Simulation summary

Q: What does r2SCAN with HSE06 band edges give for an O vacancy defect in Ga₃InO₆ in P1̄, #2 (site multiplicity 2, Wyckoff letter i, coordinates 0.24, 0.32, 0.4) (remark: further charges may be stable)?
A: The ε(2+/0) − Ev is 2.60 eV and the Ec − ε(2+/0) is 1.16 eV.